Q: What does r2SCAN give for NdSi2Tc6 (I4/mmm)?
A: The density is 9.03 g/cm³, the energy above competing phases is 81 meV/atom and the states at Fermi level is 0.61 per eV per atom.

Task: estimate the r²SCAN+rVV10 result for AuK2LiS2 (Cccm).
Answer: density 3.87 g/cm³, energy above competing phases 17 meV/atom and cohesive energy 3.37 eV/atom

Task: estimate the r²SCAN+rVV10 result for K3P4Re2 (Cm).
Answer: density 3.97 g/cm³, energy above competing phases 31 meV/atom, cohesive energy 4.11 eV/atom and states at Fermi level 0.10 per eV per atom

Task: estimate the r²SCAN+rVV10 result for Hg5Mg3Zr (I4mm).
Answer: density 10.50 g/cm³, energy above competing phases 22 meV/atom, cohesive energy 1.90 eV/atom and states at Fermi level 0.40 per eV per atom

Q: What does r²SCAN+rVV10 give for Cl6Cs2HgNi (I4/mmm)?
A: The density is 4.45 g/cm³, the energy above competing phases is 91 meV/atom and the cohesive energy is 3.01 eV/atom.

Task: estimate the r2SCAN result for As2GeLu3Pd3 (P3m1) (without spin polarization).
Answer: density 9.60 g/cm³, cohesive energy 4.92 eV/atom and states at Fermi level 0.266 per eV per atom

Task: estimate the r2SCAN result for Li2MnO6W (R3).
Answer: density 6.14 g/cm³, energy above competing phases 51 meV/atom and cohesive energy 5.39 eV/atom

Q: What does r²SCAN+rVV10 give for IInTe (P63mc)?
A: The density is 5.15 g/cm³, the energy above competing phases is 24 meV/atom and the cohesive energy is 2.71 eV/atom.
When IInTe (monoclinic, P21/c) is measured, the density is 5.07 g/cm³ (experimental density, not X-ray).

Q: What does r2SCAN give for Au3HgSr2 (P-6m2)?
A: The density is 10.16 g/cm³ and the states at Fermi level is 0.467 per eV per atom.

Task: estimate the optB86b-vdW result for tin(II) iodide (Cmc21).
Answer: density 5.01 g/cm³
Measurements on SnI2 (monoclinic, C2/m) find a density of 5.28 g/cm³.

Q: What does PBEsol give for GaMg2ScY2 (P4/mmm)?
A: The density is 4.00 g/cm³ and the states at Fermi level is 0.96 per eV per atom.

Q: What does r2SCAN give for Co2Fe2MgSi3 (P-4m2)?
A: The density is 6.49 g/cm³, the cohesive energy is 4.54 eV/atom and the states at Fermi level is 0.205 per eV per atom.

Task: estimate the r²SCAN+rVV10 result for H4N2TeZn (P21).
Answer: density 3.66 g/cm³, energy above competing phases 134 meV/atom and cohesive energy 3.14 eV/atom

Task: estimate the r2SCAN result for B2LiRu2 (I41/amd).
Answer: density 7.76 g/cm³, cohesive energy 5.54 eV/atom and states at Fermi level 0.299 per eV per atom

Q: What does r2SCAN give for AlSb2Ti5 (I4/mcm)?
A: The density is 5.95 g/cm³, the energy above competing phases is -33 meV/atom, the cohesive energy is 4.58 eV/atom and the states at Fermi level is 0.69 per eV per atom.

Task: estimate the r2SCAN result for IrSbSr (I41md).
Answer: density 8.40 g/cm³, cohesive energy 4.51 eV/atom and states at Fermi level 0.473 per eV per atom